Computed values

* Nb_4 cluster on clean Si-Co-Si-trilayer-terminated CoSi2(111), lowest flat-lying form: r2SCAN+rVV10 (remark: the flat form isn't level) shortest Nb-Nb bond length in the cluster 2.30 Å, min. distance to a surface silicon atom 2.41 Å, Σq_Bader over the cluster atoms 2.53 e, net spin magnetization of the cluster by Hirshfeld partitioning 0.0 Bohr magnetons, adhesion energy relative to the free cluster frozen in its supported geometry (positive = bound) 18.94 eV
* Nb_3 cluster on the clean RuO2(110) surface, lowest form found, including any reaction with the surface: DFT-PBEsol (remark: it reacts with the surface, and a lower structure may well be missing; the slab's magnetism may be an artefact) shortest Nb-Nb bond length in the cluster 3.00 Å, min. distance to a surface oxygen atom 1.90 Å, Σq_Bader over the cluster atoms 6.66 e, net spin magnetization of the cluster by Hirshfeld partitioning 0.0 Bohr magnetons, adhesion energy relative to the free cluster frozen in its supported geometry (positive = bound) 26.36 eV
* a 5-atom Nb cluster on monolayer MoSe2, lowest heaped or upright form: r2SCAN+rVV10 shortest Nb-Nb bond length in the cluster 2.33 Å, min. distance to a surface selenium atom 2.47 Å, Σq_Bader over the cluster atoms 1.80 e, net spin magnetization of the cluster by Hirshfeld partitioning 0.3 Bohr magnetons, adhesion energy relative to the free cluster frozen in its supported geometry (positive = bound) 4.70 eV
* a 6-atom Nb cluster on TiN(111), with a full layer of NH in the places of the next N, lowest flat-lying form: r2SCAN+rVV10 (remark: an idealized termination; the flat form isn't level) shortest Nb-Nb bond length in the cluster 2.34 Å, min. distance to a surface nitrogen atom 2.00 Å, Σq_Bader over the cluster atoms 4.05 e, net spin magnetization of the cluster by Hirshfeld partitioning 1.2 Bohr magnetons, adhesion energy relative to the free cluster frozen in its supported geometry (positive = bound) 9.78 eV